Simulation summary

| Crystal | Symmetry | Method | Crystal density [g/cm^3] | ΔE vs. competing phases [meV/atom] | Cohesive energy Ec [eV/atom] | N(EF) [per eV per atom] |
|---|---|---|---|---|---|---|
| CoAl₆ | #63 | r2SCAN meta-GGA | 3.57 | 59 | 3.92 | 0.42 |